DFT results

Formula	Symmetry	Case	Functional	K<sub>0</sub> [GPa]	experiment
Al<sub>3</sub>Ni	Pm-3m	-	PBE+SOC	111	-
rock-salt boron nitride	-	-	DFT (LDA)	413	BN (cubic, F-43m): bulk modulus 370 GPa
GdScIr<sub>4</sub>	F-43m	-	PET-OMat-S (machine-learned potential)	200	-
Ba<sub>3</sub>Al<sub>2</sub>In<sub>2</sub>	Immm	-	vdW-DF-C09	30	-
AlSc<sub>4</sub>N<sub>5</sub>	R-3m	-	PET-OMAD-S (machine-learned potential)	208	-
In<sub>2</sub>GaN<sub>3</sub>	P3m1	-	GFN1-xTB (tight binding)	83	-
ZrGeN<sub>2</sub>	P4/mmm	-	MACE-MPA-0 (machine-learned potential)	151	-
Ti<sub>3</sub>PtSi<sub>4</sub>	Pm	-	MACE-MPA-0 (machine-learned potential)	131	-
SbAlPAs	Pmm2	-	PET-OMat-S (machine-learned potential)	46	-
half-Heusler ZrCoAs	-	-	DFT (PBE)	152	-
MgHf<sub>2</sub>Zr	Pmm2	-	SevenNet-0 (machine-learned potential)	81	-
Li3Zn	Fm-3m	-	revPBE+D3(BJ)	30	-
TiW2MoSi8	Cmmm	-	PET-OMat-S (machine-learned potential)	192	-
zinc-blende InSb	F-43m	-	DFT (PBE)	37	bulk modulus 46.6 GPa (293 K)
wurtzite AlAs	P63mc	on the lattice of GaAs	PET-MAD-S 1.6 (machine-learned potential)	71	unstrained AlAs (zincblende, F-43m): bulk modulus 77 GPa
NbTaSi<sub>4</sub>	Pmma	-	SevenNet-0 (machine-learned potential)	164	-